Calculated properties

| formula | space group | case | functional | remark | result |
|---|---|---|---|---|---|
| chernovite-(Y) (YAsO4) | - | electrons | r2SCAN with spin–orbit coupling | - | 300 K Seebeck coefficient when doped to 1e+18 carriers per cubic centimeter -400 μV/K; 300 K Seebeck coefficient when doped to 1e+19 carriers per cubic centimeter -210 μV/K; 300 K Seebeck coefficient when doped to 1e+20 carriers per cubic centimeter -68 μV/K |
| indium oxide (In2O3) | Pnma, orthorhombic | holes | r2SCAN with spin–orbit coupling | The undoped crystal's own electrons and holes change the coefficient by 10 μV/K or more up to 10¹⁸ per cm³ at 600 K and up to 10¹⁹ at 900 K, and the second set's often at heavier doping and lower temperature too. Those values, of which some even have their sign reversed, hang on the gap, and on giving electrons and holes the same relaxation time. r2SCAN usually makes a gap too narrow. HSE06 gives these bands a gap of 1.68 eV | 300 K Seebeck coefficient when doped to 1e+18 carriers per cubic centimeter 705 μV/K; 300 K Seebeck coefficient when doped to 1e+19 carriers per cubic centimeter 507 μV/K; 300 K Seebeck coefficient when doped to 1e+20 carriers per cubic centimeter 312 μV/K; 300 K Seebeck coefficient when doped to 1e+21 carriers per cubic centimeter 136 μV/K |
| zirconium sulfide (ZrS3) | P21/m, monoclinic | electrons | r2SCAN with spin–orbit coupling | - | 300 K Seebeck coefficient when doped to 1e+18 carriers per cubic centimeter -526 μV/K; 300 K Seebeck coefficient when doped to 1e+19 carriers per cubic centimeter -329 μV/K; 300 K Seebeck coefficient when doped to 1e+20 carriers per cubic centimeter -146 μV/K; 300 K Seebeck coefficient when doped to 1e+21 carriers per cubic centimeter -35 μV/K |
| Sn2GeF8 | C2/m, monoclinic | holes | r2SCAN with spin–orbit coupling | - | 300 K Seebeck coefficient when doped to 1e+18 carriers per cubic centimeter 738 μV/K; 300 K Seebeck coefficient when doped to 1e+19 carriers per cubic centimeter 540 μV/K; 300 K Seebeck coefficient when doped to 1e+20 carriers per cubic centimeter 343 μV/K; 300 K Seebeck coefficient when doped to 1e+21 carriers per cubic centimeter 152 μV/K |
| lithium tantalum niobium oxide (Li2TaNbO6) | R3, rhombohedral | holes | r2SCAN with spin–orbit coupling | - | 300 K Seebeck coefficient when doped to 1e+18 carriers per cubic centimeter 705 μV/K; 300 K Seebeck coefficient when doped to 1e+19 carriers per cubic centimeter 508 μV/K; 300 K Seebeck coefficient when doped to 1e+20 carriers per cubic centimeter 321 μV/K; 300 K Seebeck coefficient when doped to 1e+21 carriers per cubic centimeter 176 μV/K |
| Cd(C4H3N2Cl)2(SCN)2 | P-1, triclinic | holes | HSE06 with spin–orbit coupling | The holes are so heavy that they may hop rather than move in bands, which the calculation assumes | 300 K Seebeck coefficient when doped to 1e+18 carriers per cubic centimeter 733 μV/K; 300 K Seebeck coefficient when doped to 1e+19 carriers per cubic centimeter 535 μV/K; 300 K Seebeck coefficient when doped to 1e+20 carriers per cubic centimeter 335 μV/K; 300 K Seebeck coefficient when doped to 1e+21 carriers per cubic centimeter 126 μV/K |
| alpha-AuSe | - | electrons | HSE06 with spin–orbit coupling | - | 300 K Seebeck coefficient when doped to 1e+18 carriers per cubic centimeter -17 μV/K; 300 K Seebeck coefficient when doped to 1e+19 carriers per cubic centimeter -17 μV/K; 300 K Seebeck coefficient when doped to 1e+20 carriers per cubic centimeter -15 μV/K; 300 K Seebeck coefficient when doped to 1e+21 carriers per cubic centimeter -25 μV/K |
| potassium zinc hydride (K2ZnH4) | Pnma, orthorhombic | holes | HSE06 with spin–orbit coupling | - | 300 K Seebeck coefficient when doped to 1e+18 carriers per cubic centimeter 635 μV/K; 300 K Seebeck coefficient when doped to 1e+19 carriers per cubic centimeter 437 μV/K; 300 K Seebeck coefficient when doped to 1e+20 carriers per cubic centimeter 244 μV/K; 300 K Seebeck coefficient when doped to 1e+21 carriers per cubic centimeter 80 μV/K |
| strontium platinum oxide (Sr4PtO6) | R-3c, rhombohedral | electrons | r2SCAN with spin–orbit coupling | - | 300 K Seebeck coefficient when doped to 1e+18 carriers per cubic centimeter -759 μV/K; 300 K Seebeck coefficient when doped to 1e+19 carriers per cubic centimeter -561 μV/K; 300 K Seebeck coefficient when doped to 1e+20 carriers per cubic centimeter -363 μV/K; 300 K Seebeck coefficient when doped to 1e+21 carriers per cubic centimeter -169 μV/K |
| ScZn2SbO6 | R3, rhombohedral | holes | r2SCAN with spin–orbit coupling | - | 300 K Seebeck coefficient when doped to 1e+18 carriers per cubic centimeter 755 μV/K; 300 K Seebeck coefficient when doped to 1e+19 carriers per cubic centimeter 557 μV/K; 300 K Seebeck coefficient when doped to 1e+20 carriers per cubic centimeter 360 μV/K; 300 K Seebeck coefficient when doped to 1e+21 carriers per cubic centimeter 170 μV/K |
| BaSr2O3 | Immm | holes | r2SCAN with spin–orbit coupling | - | 300 K Seebeck coefficient when doped to 1e+18 carriers per cubic centimeter 728 μV/K; 300 K Seebeck coefficient when doped to 1e+19 carriers per cubic centimeter 529 μV/K; 300 K Seebeck coefficient when doped to 1e+20 carriers per cubic centimeter 331 μV/K; 300 K Seebeck coefficient when doped to 1e+21 carriers per cubic centimeter 131 μV/K |
| vacancy-ordered double perovskite PdCs2I6 | - | electrons | HSE06 with spin–orbit coupling | - | 300 K Seebeck coefficient when doped to 1e+18 carriers per cubic centimeter -445 μV/K; 300 K Seebeck coefficient when doped to 1e+19 carriers per cubic centimeter -252 μV/K; 300 K Seebeck coefficient when doped to 1e+20 carriers per cubic centimeter -93 μV/K; 300 K Seebeck coefficient when doped to 1e+21 carriers per cubic centimeter -21 μV/K |
| CuScZrSe4 | Imma | holes | HSE06 with spin–orbit coupling | - | 300 K Seebeck coefficient when doped to 1e+18 carriers per cubic centimeter 413 μV/K; 300 K Seebeck coefficient when doped to 1e+19 carriers per cubic centimeter 227 μV/K; 300 K Seebeck coefficient when doped to 1e+20 carriers per cubic centimeter 93 μV/K; 300 K Seebeck coefficient when doped to 1e+21 carriers per cubic centimeter 31 μV/K |
| yttrium scandium nitride (YScN2) | R-3m, rhombohedral | electrons | r2SCAN with spin–orbit coupling | The undoped crystal's own electrons and holes change the coefficient by 10 μV/K or more up to 10¹⁸ per cm³ at 600 K and up to 10¹⁹ at 900 K, and the second set's often at heavier doping and lower temperature too. Those values hang on the gap, and on giving electrons and holes the same relaxation time. r2SCAN usually makes a gap too narrow. HSE06 gives these bands a gap of 0.94 eV | 300 K Seebeck coefficient when doped to 1e+18 carriers per cubic centimeter -444 μV/K; 300 K Seebeck coefficient when doped to 1e+19 carriers per cubic centimeter -250 μV/K; 300 K Seebeck coefficient when doped to 1e+20 carriers per cubic centimeter -91 μV/K; 300 K Seebeck coefficient when doped to 1e+21 carriers per cubic centimeter -23 μV/K |
| Hg2AgBS4 | Pmn21, orthorhombic | holes | r2SCAN with spin–orbit coupling | The undoped crystal's own electrons and holes change the coefficient by 10 μV/K or more up to 10¹⁸ per cm³ at 900 K, and the second set's often at heavier doping and lower temperature too. Those values hang on the gap, and on giving electrons and holes the same relaxation time. r2SCAN usually makes a gap too narrow. HSE06 gives these bands a gap of 1.63 eV | 300 K Seebeck coefficient when doped to 1e+18 carriers per cubic centimeter 566 μV/K; 300 K Seebeck coefficient when doped to 1e+19 carriers per cubic centimeter 370 μV/K; 300 K Seebeck coefficient when doped to 1e+20 carriers per cubic centimeter 190 μV/K; 300 K Seebeck coefficient when doped to 1e+21 carriers per cubic centimeter 67 μV/K |
| BaSr(O2)2 | C2/m | electrons | r2SCAN with spin–orbit coupling | - | 300 K Seebeck coefficient when doped to 1e+18 carriers per cubic centimeter -634 μV/K; 300 K Seebeck coefficient when doped to 1e+19 carriers per cubic centimeter -436 μV/K; 300 K Seebeck coefficient when doped to 1e+20 carriers per cubic centimeter -246 μV/K; 300 K Seebeck coefficient when doped to 1e+21 carriers per cubic centimeter -87 μV/K |
| GeAs4Se8 | F-43m, cubic | holes | r2SCAN with spin–orbit coupling | The undoped crystal's own electrons and holes change the coefficient by 10 μV/K or more up to 10¹⁸ per cm³ at 600 K and up to 10¹⁹ at 900 K, and the second set's often at heavier doping and lower temperature too. Those values, of which some even have their sign reversed, hang on the gap, and on giving electrons and holes the same relaxation time. r2SCAN usually makes a gap too narrow. HSE06 gives these bands a gap of 0.85 eV | 300 K Seebeck coefficient when doped to 1e+18 carriers per cubic centimeter 584 μV/K; 300 K Seebeck coefficient when doped to 1e+19 carriers per cubic centimeter 388 μV/K; 300 K Seebeck coefficient when doped to 1e+20 carriers per cubic centimeter 205 μV/K; 300 K Seebeck coefficient when doped to 1e+21 carriers per cubic centimeter 58 μV/K |
| strontium tantalum nitride (Sr2TaN3) | C2/c, monoclinic | electrons | r2SCAN with spin–orbit coupling | - | 300 K Seebeck coefficient when doped to 1e+18 carriers per cubic centimeter -660 μV/K; 300 K Seebeck coefficient when doped to 1e+19 carriers per cubic centimeter -462 μV/K; 300 K Seebeck coefficient when doped to 1e+20 carriers per cubic centimeter -269 μV/K; 300 K Seebeck coefficient when doped to 1e+21 carriers per cubic centimeter -96 μV/K |
| c-TiS2 | - | electrons | r2SCAN with spin–orbit coupling | The undoped crystal's own electrons and holes change the coefficient by 10 μV/K or more up to 10¹⁹ per cm³ at 300 K, up to 10²⁰ at 600 K and up to 10²⁰ at 900 K, and the second set's often at heavier doping and lower temperature too. Those values, of which some even have their sign reversed, hang on the gap, and on giving electrons and holes the same relaxation time. r2SCAN usually makes a gap too narrow. HSE06 gives these bands a gap of 0.23 eV | 300 K Seebeck coefficient when doped to 1e+18 carriers per cubic centimeter -19 μV/K; 300 K Seebeck coefficient when doped to 1e+19 carriers per cubic centimeter -55 μV/K; 300 K Seebeck coefficient when doped to 1e+20 carriers per cubic centimeter -80 μV/K; 300 K Seebeck coefficient when doped to 1e+21 carriers per cubic centimeter -34 μV/K |
| lithium gallium sulfide (Li5GaS4) | P21/m, monoclinic | electrons | HSE06 with spin–orbit coupling | - | 300 K Seebeck coefficient when doped to 1e+18 carriers per cubic centimeter -422 μV/K; 300 K Seebeck coefficient when doped to 1e+19 carriers per cubic centimeter -230 μV/K; 300 K Seebeck coefficient when doped to 1e+20 carriers per cubic centimeter -79 μV/K; 300 K Seebeck coefficient when doped to 1e+21 carriers per cubic centimeter -38 μV/K |
| cubic perovskite YbCsF3 | - | holes | r2SCAN with spin–orbit coupling | The undoped crystal's own electrons and holes change the coefficient by 10 μV/K or more up to 10²¹ per cm³ at 300 K, up to 10²¹ at 600 K and up to 10²¹ at 900 K, and the second set's often at heavier doping and lower temperature too. Those values, of which some even have their sign reversed, hang on the gap, and on giving electrons and holes the same relaxation time. r2SCAN can close a real gap. HSE06 gives these bands a gap of 1.18 eV; The holes are so heavy that they may hop rather than move in bands, which the calculation assumes | 300 K Seebeck coefficient when doped to 1e+18 carriers per cubic centimeter -40 μV/K; 300 K Seebeck coefficient when doped to 1e+19 carriers per cubic centimeter -40 μV/K; 300 K Seebeck coefficient when doped to 1e+20 carriers per cubic centimeter -41 μV/K; 300 K Seebeck coefficient when doped to 1e+21 carriers per cubic centimeter -46 μV/K |
| barium yttrium niobium oxide (Ba2YNbO6) | I4/m, tetragonal | electrons | HSE06 with spin–orbit coupling | - | 300 K Seebeck coefficient when doped to 1e+18 carriers per cubic centimeter -658 μV/K; 300 K Seebeck coefficient when doped to 1e+19 carriers per cubic centimeter -460 μV/K; 300 K Seebeck coefficient when doped to 1e+20 carriers per cubic centimeter -264 μV/K; 300 K Seebeck coefficient when doped to 1e+21 carriers per cubic centimeter -90 μV/K |
| NaAlGe | P4/nmm | electrons | HSE06 with spin–orbit coupling | - | 300 K Seebeck coefficient when doped to 1e+18 carriers per cubic centimeter 31 μV/K; 300 K Seebeck coefficient when doped to 1e+19 carriers per cubic centimeter 30 μV/K; 300 K Seebeck coefficient when doped to 1e+20 carriers per cubic centimeter 19 μV/K; 300 K Seebeck coefficient when doped to 1e+21 carriers per cubic centimeter -27 μV/K |
| intermetallic Zr2NiRuBi2 | I-42d, tetragonal | holes | r2SCAN with spin–orbit coupling | The undoped crystal's own electrons and holes change the coefficient by 10 μV/K or more up to 10¹⁸ per cm³ at 600 K and up to 10¹⁹ at 900 K, and the second set's often at heavier doping and lower temperature too. Those values, of which some even have their sign reversed, hang on the gap, and on giving electrons and holes the same relaxation time. HSE06 gives these bands a gap of 0.67 eV | 300 K Seebeck coefficient when doped to 1e+18 carriers per cubic centimeter 455 μV/K; 300 K Seebeck coefficient when doped to 1e+19 carriers per cubic centimeter 267 μV/K; 300 K Seebeck coefficient when doped to 1e+20 carriers per cubic centimeter 133 μV/K; 300 K Seebeck coefficient when doped to 1e+21 carriers per cubic centimeter 87 μV/K |
| barium vanadium oxide (BaV2O6) | P-31m, trigonal | electrons | r2SCAN with spin–orbit coupling | - | 300 K Seebeck coefficient when doped to 1e+18 carriers per cubic centimeter -690 μV/K; 300 K Seebeck coefficient when doped to 1e+19 carriers per cubic centimeter -491 μV/K; 300 K Seebeck coefficient when doped to 1e+20 carriers per cubic centimeter -293 μV/K; 300 K Seebeck coefficient when doped to 1e+21 carriers per cubic centimeter -102 μV/K |
| Hf3PN6 | Cmc21, orthorhombic | electrons | r2SCAN with spin–orbit coupling | The undoped crystal's own electrons and holes change the coefficient by 10 μV/K or more up to 10²¹ per cm³ at 300 K, up to 10²¹ at 600 K and up to 10²¹ at 900 K, and the second set's often at heavier doping and lower temperature too. Those values, of which some even have their sign reversed, hang on the overlap, and on giving electrons and holes the same relaxation time. r2SCAN can close a real gap. HSE06 gives these bands no gap | 300 K Seebeck coefficient when doped to 1e+18 carriers per cubic centimeter -1 μV/K; 300 K Seebeck coefficient when doped to 1e+19 carriers per cubic centimeter -1 μV/K; 300 K Seebeck coefficient when doped to 1e+20 carriers per cubic centimeter -1 μV/K; 300 K Seebeck coefficient when doped to 1e+21 carriers per cubic centimeter 0 μV/K |
| rhombohedral CsGeBr3 | R3m | electrons | r2SCAN with spin–orbit coupling | - | 300 K Seebeck coefficient when doped to 1e+18 carriers per cubic centimeter -340 μV/K; 300 K Seebeck coefficient when doped to 1e+19 carriers per cubic centimeter -176 μV/K; 300 K Seebeck coefficient when doped to 1e+20 carriers per cubic centimeter -95 μV/K; 300 K Seebeck coefficient when doped to 1e+21 carriers per cubic centimeter -41 μV/K |
| HgNaPO4 | Cmcm, orthorhombic | electrons | HSE06 with spin–orbit coupling | - | 300 K Seebeck coefficient when doped to 1e+18 carriers per cubic centimeter -388 μV/K; 300 K Seebeck coefficient when doped to 1e+19 carriers per cubic centimeter -199 μV/K; 300 K Seebeck coefficient when doped to 1e+20 carriers per cubic centimeter -61 μV/K |
| AgAsTeO6 | P-31c, trigonal | holes | HSE06 with spin–orbit coupling | - | 300 K Seebeck coefficient when doped to 1e+18 carriers per cubic centimeter 761 μV/K; 300 K Seebeck coefficient when doped to 1e+19 carriers per cubic centimeter 563 μV/K; 300 K Seebeck coefficient when doped to 1e+20 carriers per cubic centimeter 365 μV/K; 300 K Seebeck coefficient when doped to 1e+21 carriers per cubic centimeter 171 μV/K |
| AlZnBS4 | I-4, tetragonal | holes | r2SCAN with spin–orbit coupling | - | 300 K Seebeck coefficient when doped to 1e+18 carriers per cubic centimeter 671 μV/K; 300 K Seebeck coefficient when doped to 1e+19 carriers per cubic centimeter 474 μV/K; 300 K Seebeck coefficient when doped to 1e+20 carriers per cubic centimeter 281 μV/K; 300 K Seebeck coefficient when doped to 1e+21 carriers per cubic centimeter 125 μV/K |
| BiTeSe | C2/m | electrons | r2SCAN with spin–orbit coupling | The undoped crystal's own electrons and holes change the coefficient by 10 μV/K or more up to 10¹⁹ per cm³ at 300 K, up to 10²⁰ at 600 K and up to 10²⁰ at 900 K, and the second set's often at heavier doping and lower temperature too. Those values, of which some even have their sign reversed, hang on the gap, and on giving electrons and holes the same relaxation time. r2SCAN usually makes a gap too narrow. HSE06 gives these bands a gap of 0.04 eV | 300 K Seebeck coefficient when doped to 1e+18 carriers per cubic centimeter 21 μV/K; 300 K Seebeck coefficient when doped to 1e+19 carriers per cubic centimeter -175 μV/K; 300 K Seebeck coefficient when doped to 1e+20 carriers per cubic centimeter -117 μV/K; 300 K Seebeck coefficient when doped to 1e+21 carriers per cubic centimeter -20 μV/K |
| MgTa2O6 | P42/mnm | electrons | r2SCAN with spin–orbit coupling | - | 300 K Seebeck coefficient when doped to 1e+18 carriers per cubic centimeter -674 μV/K; 300 K Seebeck coefficient when doped to 1e+19 carriers per cubic centimeter -476 μV/K; 300 K Seebeck coefficient when doped to 1e+20 carriers per cubic centimeter -278 μV/K; 300 K Seebeck coefficient when doped to 1e+21 carriers per cubic centimeter -90 μV/K |